{"compound": "Ba4Pt", "space_group": "Cmmm, no. 65", "system": "start: r²SCAN", "method": "G₀W₀@r2SCAN", "lifetime of electrons at 2 eV by G0W0 [fs]": 2.6, "inelastic mean free path of electrons at 2 eV by G0W0 [nm]": 0.8, "lifetime of holes at 2 eV by G0W0 [fs]": 1.3, "inelastic mean free path of holes at 2 eV by G0W0 [nm]": 0.3, "inelastic mean free path of electrons at 5 eV by G0W0 [nm]": 0.3}
{"compound": "TaZn2", "space_group": "Fd-3m, no. 227", "method": "G₀W₀@r2SCAN", "lifetime of electrons at 2 eV by G0W0 [fs]": 8.3, "inelastic mean free path of electrons at 2 eV by G0W0 [nm]": 5.0, "inelastic mean free path of electrons at 5 eV by G0W0 [nm]": 1.2, "lifetime of holes at 2 eV by G0W0 [fs]": 3.5, "inelastic mean free path of holes at 2 eV by G0W0 [nm]": 1.9}